Calculated properties

Crystal & Symmetry & Case & Theory & Remark & Result \\
\hline
wurtzite AlN & P6_3mc & vacancy–Si complex (V_N–Si_Al), μ_tot(q = -1) = 1 μB, μ_tot(q = -2) = 0 μB, q = -2 in a metastable atomic configuration & HISS & one charge is never the lowest (negative U); such values missed their lab check & FWHM at 0 K of the luminescence from hole capture by a centre of charge -2 0.55 eV \\
interfacial Ta in the Ir(111)/SiO2(0001) coincidence interface (crystalline SiO2, α-quartz structure, O-terminated) & - & one solute atom per 0.83 nm², with SiO2 strained -0.4% and -0.4% to fit a 13:4 surface-cell match at 13.9° rotation & r2SCAN & this method missed its lab check; an idealized interface, with no sites tried inside the SiO2; the partner has distorted; may depend strongly on the coverage; the fracture surfaces are metastable; the bare oxygen-rich face may have a lower form & Rice-Wang change in cleavage work per impurity atom (negative when embrittling), impurity left on the Ir side of the cleaved interface 1.90 eV; ΔW_sep per unit area, solute staying with the Ir slab on separation 0.37 J m⁻² \\
(0001)-oriented β-Si3N4 with 6.0 NH2 and 6.0 NH surface species per nm² & - & band of the bend of NH bonded to two Si (one mode per cell) at the reacting site after the step N-HfCl3* + N2H4 → N-HfCl2(NHNH2)* + HCl (earlier: HfCl4 binds at N-H and loses Cl as HCl), in-plane cell area of 1.5 nm² & PBEsol & not checked against measurements; the product may have lower forms; rough, from few k-points & integrated IR absorption intensity per cell, summed over both in-plane polarisations 160 km/mol \\
amorphous phase of ZnSnO3 & - & reaction Zn-O + H2 → Zn-H + H-O of one molecule with one Zn-O bond, reaction at one typical 1.99 Å bond, where the attacked Zn has 4 O ligands and the departing O binds 4 Zn at 90°, 109° and 113° to that bond & PBE0-D3(BJ) on r²SCAN+rVV10 geometries & barely checked against measurements; a learned potential made the glass; other bonds change too; probably about 0.2 eV too low, to judge by coupled cluster on molecules; the search is unsure in glasses with a metal; reducing the cations instead may be far more favourable; includes the molecule's move from another atom, where it may react more easily; a higher saddle may lie on the way & Ea (from the molecule's lowest state next to the bond) 0.70 eV \\
the reaction NiO(iPr-dad)* → NiO* + iPr-dad* on Ni(111) & - & iPr-dad: 1,4-diisopropyl-1,4-diazabutadiene & rev-vdW-DF2 & this method missed its lab check & activation barrier relative to the adsorbed reactant 1.13 eV \\
α-cristobalite SiO2(101) with 4.9 Q³ silanols/nm² & - & C atom (in C8H21HfO4; bonded to 2 H, O and C; C-O 1.45 Å, C-C 1.51 Å) of reacted Hf(OEt)4 (turned into C8H21HfO4 (with H from the slab, on O)), θ = 0.61 nm⁻² & r²SCAN ΔSCF on r²SCAN+rVV10 geometries & not checked against measurements; other products may be lower & core-level C 1s binding-energy shift (relative to C bonded to 2 H, O and C in gaseous Hf(OEt)4) 0.28 eV \\
gaseous S2Cl2 & - & name: disulfur dichloride & binary-encounter-Bethe (BEB) theory on G0W0 levels//ωB97X-D3(BJ) & not checked against measurements & electron-impact TICS at 100 eV 13.3 Å²; electron-impact TICS at 200 eV 10.1 Å²; electron-impact TICS at 500 eV 5.70 Å²; electron-impact TICS at 1000 eV 3.39 Å² \\
H-terminated Si(110) (one H per surface Si atom) & - & etch step (*Si)(*SiH)2SiF + HF(g) + NH3(g) → (*SiH)2SiF2 + *SiH + NH3(g) (HF breaking the Si-Si back bond, with NH3 as the proton's relay), simulation cell of 1.25 nm² & HSE06-D3(BJ)//r²SCAN+rVV10 & not checked against measurements & energy change on co-adsorbing the two unreacted molecules (negative means bound) -0.94 eV; energy of reaction for infinitely separated reactants and products -0.79 eV; reaction energy before product desorption (relative to isolated reactants) -0.98 eV; energy required to desorb the volatile reaction product 0.20 eV \\
amorphous Al2O3 with 7.2×10¹⁴ F atoms/cm² & - & ligand transfer F* + CCl4 → Cl* + CFCl3, which hands Cl to a top Al atom (originally bonded to 2 O and 2 F), surface area of 1.11 nm² per cell & RPBE//r²SCAN+rVV10 & not checked against measurements; one patch of a glass that a learned potential made; the surface is metastable, as it has a lower form & initial-state adsorption energy E_ads (negative values indicate binding) 0.18 eV; reaction energy at infinite separation of both reactants and products 0.07 eV; ΔE from separated reactants to adsorbed products, prior to desorption 0.32 eV; energy of the desorbed gaseous product relative to its adsorbed state -0.25 eV \\
a-In–Ga–Zn–O with cation ratio In:Ga:Zn = 3:2:1 & - & In atom (with a share of the trapped electrons; neighbours O at 2.15, 2.23, 2.23 and 2.33 Å; nearest metal Zn at 2.97 Å; 1.74 Å from the defect) at an O vacancy (charge 0; the missing O was bonded to 1 In, 1 Ga and 2 Zn; nearest metals In at 1.7 Å, Zn at 1.9 Å, Zn at 2.2 Å, Ga at 2.6 Å and In at 3.6 Å) & HSE06 ΔSCF on r²SCAN geometries & not checked against measurements; a learned potential made the glass; includes a lasting rearrangement of the glass & core-electron binding energy shift ΔCEBE of In 3d from the In mean in the defect-free film -0.42 eV \\
outward diffusion of C at the Mo(111) surface & - & 1.9 C atoms/nm², from its most stable site up to 2.15 Å deep to that on the surface & rev-vdW-DF2 + harmonic transition-state theory & this method missed its lab check & common logarithm of the first-order rate constant (s⁻¹) at 200 °C -2.8; common logarithm of the first-order rate constant (s⁻¹) at 300 °C 0.0; common logarithm of the first-order rate constant (s⁻¹) at 400 °C 1.9 \\
interstitial O atom near the interface of a SiO2 layer on Si(110) & - & 3.2 Å into the amorphous SiO2 from interface 1, bonded to 2 Si at charge 0, bonded to 1 H + 1 Si at charge -2 & HISS & one site in one model; its rebonding leaves an atom further out short of a bond; the defect moves or rebonds away from this site; not converged with the cell's size; the same calculation in HSE06 missed its lab check & U_eff (q = -1) -0.51 eV \\
atomic H adsorbed on Al/Ir-terminated IrAl(110) precovered with 5.9 Al(CH3) per nm² & - & 1.02 nm² cell & rev-vdW-DF2 & - & net Bader charge of the adsorbate -0.26 e; adsorbate-induced work function change -0.12 eV; highest-frequency harmonic mode of the adsorbate 1931 1/cm \\
decomposition of Al(C2H5)3Cl* to Al(C2H5)2Cl* + C2H5* on D0₂₃-structured (I4/mmm) ZrAl3(110) with Al termination & - & - & harmonic transition-state theory on optB88-vdW//rev-vdW-DF2 & the same calculation in rev-vdW-DF2 missed its lab check on barriers & log10 of the forward rate constant in s⁻¹ at 200 °C 8.0; log10 of the forward rate constant in s⁻¹ at 300 °C 8.9; log10 of the forward rate constant in s⁻¹ at 400 °C 9.5; log10 of the site-normalized backward rate constant in s⁻¹ at unit coverages, 300 °C 4.3 \\
Ti & P6_3/mmc & S_i diffusion, direction of highest diffusivity, in the (001) plane, exposed to S2 at 1 bar, treated as a dilute solid solution with no compound precipitation & r²SCAN + harmonic transition-state theory & not checked against measurements; beyond the dilute limit, so only a formal value & log10 permeability in atoms/(m·s) at 100 °C 37.5; log10 permeability in atoms/(m·s) at 400 °C 28.7; log10 permeability in atoms/(m·s) at 800 °C 24.7 \\
polar orthorhombic (Pca21) ZrO2 with Be on 3.12% of the cation sites and compensating vacancies on 1.56% of the O sites & - & (001) film at 0% biaxial strain, one quasi-random Zr31BeO63 cell, uniform polarization reversal through the tetragonal structure & r²SCAN+rVV10 & this method missed its lab check; real films switch at far lower fields & homogeneous-switching coercive field from the path's steepest slope, forward 6.3 MV/cm; intrinsic coercive field for backward switching, from the steepest slope of the energy path 15.6 MV/cm \\
amorphous InGaZnO4 of low density (5.53 g/cm³) & - & O atom (bonded to 1 In, 1 Ga and 2 Zn; 3.44 Å from the defect) at an O vacancy holding one H (charge -1; as H on metal; the missing O was bonded to 1 Ga and 2 Zn; nearest metals Zn at 1.2 Å, Zn at 1.8 Å, Ga at 1.9 Å, Zn at 3.3 Å and Ga at 3.8 Å) & LAK on r²SCAN geometries & such values missed their lab check; a learned potential made the glass; it may ionize in a larger cell; metals trap two of the electrons, and in HSE06 such forms are almost never as stable as charge +1 & oxygen-17 quadrupolar coupling C_Q 1.99 MHz \\
atomic N adsorbed on Ru(0001) precovered with 1.3 dmbd per nm² & - & 1.59 nm² cell, dmbd: 2,3-dimethylbutadiene & rev-vdW-DF2 & this method missed its lab check on clean surfaces; the clean surface's cell may differ in width & weakening of adsorption relative to the clean surface (positive if weaker) -0.05 eV \\
reaction AlCpCl* → AlCl* + (Cp)* on Al/Cu-terminated θ-CuAl2(101) & - & - & optB88-vdW//rev-vdW-DF2 & this method puts whole depositions too far uphill & reaction energy E_rxn, non-interacting separate adsorbates 0.18 eV \\
substitutional P (on Mo sites) at the metastable coincidence interface of tetragonal MoSi2(110) and low-quartz SiO2(0001) terminated by O & - & one solute atom per 1.59 nm², with SiO2 strained 4.4% and 4% to fit a 9:7 surface-cell match at 19° rotation & r2SCAN & not checked against measurements; an idealized interface, with no sites tried inside the SiO2; the partner has distorted; the clean interface may be only metastable; the host has moments that may be an artifact & minimum segregation energy over all sites, relative to a substitutional site in bulk MoSi2 (negative if bound) -7.07 eV \\
a single Ru adatom on Ag(111) under 1.5% of biaxial tension & - & - & transition-state theory on r²SCAN+rVV10 & not checked against measurements; only a scale, as the barrier is under 3 kT & per-path rate constant for hopping in the lowest-barrier direction at 25 °C 3.1e+11 s⁻¹; per-path rate constant for hopping in the lowest-barrier direction at 100 °C 4.4e+11 s⁻¹; per-path rate constant for hopping in the lowest-barrier direction at 250 °C 6.4e+11 s⁻¹; per-path rate constant for hopping in the lowest-barrier direction at 400 °C 8e+11 s⁻¹ \\
rock-salt MgO & - & Mg-site Nb (Nb_Mg), charge +1, spin 1, about D4h symmetry, nucleus: O with 5 Mg at 2.06 to 2.13 Å and 1 Nb at 2.18 Å, 2.18 Å from the atom with the most spin, mean of 2 alike & r²SCAN on HSE06 geometries & in a test radical the isotropic part was over 25% off the all-electron value & isotropic ¹⁷O hyperfine constant A_iso -5.55 MHz; ¹⁷O anisotropic HFCC A_aniso (A∥ = A_iso + 2A_aniso) 2.98 MHz \\
fluorinated m-HfO2(-111) with 18.3 F/nm² & - & ligand transfer F* + SiH4 → H* + SiH3F, which hands H to a top Hf atom (originally bonded to 5 F and 3 O), surface area of 1.31 nm² per cell & rev-vdW-DF2//r²SCAN+rVV10 & r2SCAN+rVV10 missed its lab check on barriers; the product has a lower form; the starting site has a lower form; the surface is metastable, as it has a lower form & overall barrier including desorption (largest rise from any state to a later one) 1.26 eV \\
additional indium atom in the amorphous W4N matrix & - & relaxed from the largest voids, site-averaged & RPBE on r²SCAN geometries & not checked against measurements; a learned potential made the glass; an estimate, as the glass settled further at some sites & solution energy with bulk indium as the reference state 1.85 eV \\
bare, unpassivated NiSi(010) (space group No. 62, Pnma setting, b shortest) & - & surface Ni atom (bonded to 4 Si, and to N of the adsorbate; 0.4 Å above the adsorbate-free surface's top heavy atom) beside intact adsorbed Ta(NMe2)5, θ = 0.44 nm⁻² & r²SCAN+rVV10 & the thin slab distorts; the surface is metastable, as it has a lower form; at best metastable, as a reacted form is lower & minimum Ni–Si bond length 2.28 angstrom; Ni-Si bond length (max) 2.35 angstrom; surface–adsorbate Ni–N bond length 2.14 angstrom \\
Ti5Si3 & P6_3/mcm & N_i diffusion & r2SCAN & not checked against measurements & migration energy Em along [001] excluding zero-point energy 3.15 eV; Em along [001] (with ZPE) 3.14 eV \\
pristine Pd(111) & - & O atom (in C5MoO5; bonded to C; O-C 1.16 Å; one of 3 alike) of reacted Mo(CO)6 (split into C5MoO5 (on Pd) and CO (on Pd)), θ = 0.95 nm⁻² & r²SCAN+rVV10 & other products may be lower & height relative to the topmost heavy atom of the surface before adsorption 2.9 angstrom \\
non-crystalline In-Ga oxide of metal composition In:Ga = 1:2 & - & O atom (of a hydroxyl; neighbours Ga at 2.08 Å (which has 5 O), Ga at 2.13 Å (5 O), In at 2.20 Å (6 O); H at 1.000 Å; 1.0 Å from the defect) at interstitial H (charge +1; as a hydroxyl; nearest metals In at 2.5 Å, In at 2.5 Å, In at 2.7 Å, Ga at 2.7 Å and Ga at 2.7 Å) & LAK with a full core hole on r²SCAN geometries & such values missed their lab check; a learned potential made the glass & O K-edge onset energy relative to that of the same atom in the defect-free cell 1.65 eV; O K-edge XAS spectral centroid relative to that of the same atom in the absence of the defect 0.80 eV \\
a-In–Ga–Zn–O with cation ratio In:Ga:Zn = 1:4:1 & - & Ga atom (with a share of the trapped electrons; neighbours O at 1.93, 1.97, 2.05 and 2.09 Å; nearest metal Ga at 2.54 Å; 1.73 Å from the defect) at an O vacancy (charge 0; the missing O was bonded to 2 Ga; nearest metals Ga at 1.7 Å, Ga at 1.7 Å, Zn at 2.7 Å, Ga at 2.9 Å and Zn at 3.1 Å) & HSE06 on r²SCAN geometries & such values missed their lab check; a learned potential made the glass & ⁷¹Ga QCC (C_Q) -20.0 MHz; EFG tensor asymmetry 0.14 \\
a-SiO_x with x = 1.5 (simulation cell: Si44O66) & - & reaction Si-Si + HCl → Si-Cl + H-Si of one molecule with one Si-Si bond, product, at a typical 2.33 Å Si–Si bond, attacked Si bonded to 3 O and 1 Si, leaving Si to 1 O and 3 Si at 104°, 108° and 114° to the bond & r²SCAN+rVV10 & the glass is a bond-switching model & atoms-in-molecules (AIM) charge on the Si undergoing attack 3.20 e; atoms-in-molecules (AIM) net charge of the leaving silicon 1.50 e; partial charge (Bader) on the molecule's Cl -0.77 e; q_Bader(transferred H) -0.64 e \\
amorphous Ga-Zn oxide (Ga:Zn = 1:2) & - & O atom (neighbours Zn at 1.95 Å (which has 4 O), Zn at 1.98 Å (3 O), Ga at 2.00 Å (4 O), Zn at 2.10 Å (4 O); 2.28 Å from the defect) at an O vacancy (charge 0; the missing O was bonded to 2 Ga and 2 Zn; nearest metals Ga at 1.5 Å, Zn at 1.5 Å, Ga at 1.9 Å, Zn at 2.9 Å and Ga at 3.5 Å) & r2SCAN & such values missed their lab check; a learned potential made the glass & oxygen-17 quadrupolar coupling C_Q -3.98 MHz; EFG tensor asymmetry 0.21 \\
ferroelectric Pca2_1 HfO2(001) film sandwiched between Ti-terminated TiN(111) electrodes under short-circuit conditions & - & 8 cation planes thick, rock-salt TiN strained to fit the film, abrupt single-domain model, polarization counted from cubic fluorite, with 1/2 O removed and 1/2 F added for each outermost cation at its top interface, polarized toward the top interface, at the interface that the polarization points toward & r²SCAN+rVV10 & not checked against measurements & height of the first electrode layer above the film's outermost cations 2.60 angstrom; first-layer buckling of the electrode 0.16 angstrom; Bader charge summed over the near half of the electrode, per interface area 4.05 e/nm²; Bader atomic charge averaged over the film's outermost F atoms -0.82 e; Bader atomic charge averaged over the film's outermost O atoms -1.42 e; largest outward offset of the film's F from its terminal cation layer 0.52 angstrom \\